Computed values

AgOsS3 (space group R3c), Ir_Os, 1 in 6 by DFT (PBE) -> D(E) averaged from about 0.4 eV below to about 0.4 eV above E_F 0.683 states/eV per atom
delta-WN by DFT (PBEsol) -> D(E) averaged from about 0.4 eV below to about 0.4 eV above E_F 0.501 states/eV per atom
Pb3Ta3Se4S2 (space group P321) by DFT-LDA (remark: doubtful) -> D(E) averaged from about 0.4 eV below to about 0.4 eV above E_F 0.326 states/eV per atom
WTiSe4 (space group Pmma) by PBE+D3(BJ) -> D(E) averaged from about 0.4 eV below to about 0.4 eV above E_F 0.549 states/eV per atom
beta-Ta2N by SCAN -> D(E) averaged from about 0.4 eV below to about 0.4 eV above E_F 0.341 states/eV per atom
ZrV2 (space group I41/amd), Ta substituting for Zr, under +2.4% of biaxial strain in the (001) plane, 25% Ta by LDA (VWN) -> D(E) averaged from about 0.4 eV below to about 0.4 eV above E_F 1.614 states/eV per atom
Au2BrI (space group Amm2) by r2SCAN meta-GGA -> D(E) averaged from about 0.4 eV below to about 0.4 eV above E_F 0.135 states/eV per atom
InGaP2 (space group C2/m), Te_P, 1 in 18 by r2SCAN meta-GGA -> D(E) averaged from about 0.4 eV below to about 0.4 eV above E_F 0.408 states/eV per atom
Zn3V (space group Pm-3m), In_Zn, 1 in 24 by DFT (PBE) -> D(E) averaged from about 0.4 eV below to about 0.4 eV above E_F 0.519 states/eV per atom
MoZrS4 (space group Cm) by DFT (PBE) (remark: doubtful) -> D(E) averaged from about 0.4 eV below to about 0.4 eV above E_F 0.193 states/eV per atom
Ir3Pa (space group P4/mmm), under +2.4% of biaxial strain in the (001) plane by r2SCAN meta-GGA -> D(E) averaged from about 0.4 eV below to about 0.4 eV above E_F 0.517 states/eV per atom
PbTaSe2 (space group P-6m2) by revTPSS (remark: doubtful) -> D(E) averaged from about 0.4 eV below to about 0.4 eV above E_F 0.386 states/eV per atom
TiPdSi2 (space group Pmn21), neutral Ti vacancy, 32-atom cell by r2SCAN meta-GGA -> D(E) averaged from about 0.4 eV below to about 0.4 eV above E_F 0.403 states/eV per atom
Sn3N2P2 (space group P21/m), S_P (5-fold site), 1 in 8 by r2SCAN meta-GGA -> D(E) averaged from about 0.4 eV below to about 0.4 eV above E_F 0.124 states/eV per atom
LaNiBN (space group P4/nmm) by r2SCAN meta-GGA -> D(E) averaged from about 0.4 eV below to about 0.4 eV above E_F 0.414 states/eV per atom
Al2Zr5C3 (space group R-3m), Ta_Zr (site 1 of 3), 20% Ta by DFT (PBEsol) -> D(E) averaged from about 0.4 eV below to about 0.4 eV above E_F 0.350 states/eV per atom
ZrHfN2 (space group I41/amd), neutral V_N, 32-atom cell by r2SCAN meta-GGA -> D(E) averaged from about 0.4 eV below to about 0.4 eV above E_F 0.311 states/eV per atom
Co4HfZrSi4 (space group P4/mmm), Ge substituting for Si (site 2 of 2), 12.5% Ge by r2SCAN meta-GGA -> D(E) averaged from about 0.4 eV below to about 0.4 eV above E_F 0.505 states/eV per atom
NbTiBa2O6 (space group P4/mmm), neutral Ti_i, 30-atom cell by vdW-DF2 -> D(E) averaged from about 0.4 eV below to about 0.4 eV above E_F 0.330 states/eV per atom
pyrite-type IrTe2 by DFT (PBE) -> D(E) averaged from about 0.4 eV below to about 0.4 eV above E_F 0.670 states/eV per atom
Ti4ZrN5 (space group R-3m), neutral V_Zr, 40-atom cell by r2SCAN meta-GGA -> D(E) averaged from about 0.4 eV below to about 0.4 eV above E_F 0.373 states/eV per atom
Hf2SSe2Te (space group P3m1), Br_Te, 11.1% Br by r2SCAN meta-GGA (remark: doubtful) -> D(E) averaged from about 0.4 eV below to about 0.4 eV above E_F 0.142 states/eV per atom
Ru2YSi2 (space group I4/mmm), neutral Ru_Y, 25-atom cell by DFT (PBEsol) -> D(E) averaged from about 0.4 eV below to about 0.4 eV above E_F 0.551 states/eV per atom
Si7C3Ge4 (space group R3m) by DFT-LDA -> D(E) averaged from about 0.4 eV below to about 0.4 eV above E_F 0.124 states/eV per atom